Computed values

compound, space group, theory, result
Ca2BiSb, R3m, PET-OMat-S (machine-learned potential), elastic constant C44 17.11 GPa; Poisson's ratio (Hill average) 0.293; longitudinal speed of sound in a polycrystal 3.276 km/s; transverse speed of sound in a polycrystal 1.771 km/s; elastic Debye temperature 180.7 K
Mg3Y3Au2Ag, "P-62m, hexagonal", MACE-MPA-0 (machine-learned potential), elastic constant C44 37.59 GPa; Poisson's ratio (Hill average) 0.335; longitudinal speed of sound in a polycrystal 3.773 km/s; transverse speed of sound in a polycrystal 1.879 km/s; elastic Debye temperature 219.4 K
YCuP, "P-6m2, hexagonal", PET-OMat-S (machine-learned potential), elastic constant C44 72.32 GPa; Poisson's ratio (Hill average) 0.207; longitudinal speed of sound in a polycrystal 5.977 km/s; transverse speed of sound in a polycrystal 3.632 km/s; elastic Debye temperature 458.9 K
Rh2PtIn, "I4/mmm, tetragonal", PET-OMAD-S (machine-learned potential), elastic constant C44 117.1 GPa; Poisson's ratio (Hill average) 0.340; longitudinal speed of sound in a polycrystal 4.924 km/s; transverse speed of sound in a polycrystal 2.427 km/s; elastic Debye temperature 327.8 K
Ti2PdGe2, P4/mbm, PET-OMAD-S (machine-learned potential), elastic constant C44 91.29 GPa; highest zone-centre vibration of the computed cell 315.9 cm⁻¹; Poisson's ratio (Hill average) 0.298; longitudinal speed of sound in a polycrystal 5.462 km/s; transverse speed of sound in a polycrystal 2.929 km/s; elastic Debye temperature 391.6 K
MgPt2Al, "I4/mmm, tetragonal", PET-OMat-S (machine-learned potential), elastic constant C44 78.99 GPa; Poisson's ratio (Hill average) 0.336; longitudinal speed of sound in a polycrystal 4.392 km/s; transverse speed of sound in a polycrystal 2.185 km/s; elastic Debye temperature 295.1 K
Sc3NiZn2, "P4/mmm, tetragonal", MACE-MPA-0 (machine-learned potential), elastic constant C44 53.47 GPa; Poisson's ratio (Hill average) 0.258; longitudinal speed of sound in a polycrystal 5.205 km/s; transverse speed of sound in a polycrystal 2.974 km/s; elastic Debye temperature 377.9 K
BaSr2TiAl2O9, P-3m1, MACE-MPA-0 (machine-learned potential), elastic constant C44 77.27 GPa; highest zone-centre vibration of the computed cell 653.9 cm⁻¹; energy of mixing from Sr3TiAl2O9 and Ba3TiAl2O9 in the P-3m1 structure 4.458 meV/atom; Poisson's ratio (Hill average) 0.285; longitudinal speed of sound in a polycrystal 7.114 km/s; transverse speed of sound in a polycrystal 3.903 km/s
MnFe5Ni4, "P4mm, tetragonal", MEAM (force field), elastic constant C44 77.70 GPa; Poisson's ratio (Hill average) 0.342; longitudinal speed of sound in a polycrystal 5.597 km/s; transverse speed of sound in a polycrystal 2.745 km/s; elastic Debye temperature 405.4 K
Pt3AuZn4, "P4/mmm, tetragonal", SevenNet-l3i5 (machine-learned potential), elastic constant C44 24.57 GPa; Poisson's ratio (Hill average) 0.417; longitudinal speed of sound in a polycrystal 3.732 km/s; transverse speed of sound in a polycrystal 1.410 km/s; elastic Debye temperature 192.8 K
Au2Ag7, "P-31m, trigonal", EAM (force field), elastic constant C44 27.43 GPa; Poisson's ratio (Hill average) 0.367; longitudinal speed of sound in a polycrystal 3.494 km/s; transverse speed of sound in a polycrystal 1.602 km/s; elastic Debye temperature 209.5 K
ScInN2, "P3m1, trigonal", MACE-MPA-0 (machine-learned potential), elastic constant C44 54.48 GPa; Poisson's ratio (Hill average) 0.329; longitudinal speed of sound in a polycrystal 5.843 km/s; transverse speed of sound in a polycrystal 2.949 km/s; elastic Debye temperature 398.2 K
SrCaSe4, "P4/nbm, tetragonal", PBEsol, elastic constant C44 28.07 GPa; Poisson's ratio (Hill average) 0.256; longitudinal speed of sound in a polycrystal 4.246 km/s; transverse speed of sound in a polycrystal 2.430 km/s; elastic Debye temperature 274.4 K
Li2BaCaP2, "C2/m, monoclinic", SevenNet-0 (machine-learned potential), elastic constant C44 19.06 GPa; Poisson's ratio (Hill average) 0.302; longitudinal speed of sound in a polycrystal 4.989 km/s; transverse speed of sound in a polycrystal 2.656 km/s; elastic Debye temperature 313.2 K
BaMg2Bi2, "I4/mmm, tetragonal", PBEsol, elastic constant C44 10.36 GPa; Poisson's ratio (Hill average) 0.303; longitudinal speed of sound in a polycrystal 2.942 km/s; transverse speed of sound in a polycrystal 1.565 km/s; elastic Debye temperature 164.9 K
Pb2GeBr6, P-31m, rev-vdW-DF2, elastic constant C44 6.04 GPa; Poisson's ratio (Hill average) 0.303; hole mass (harmonic mean over directions) 0.965 m_e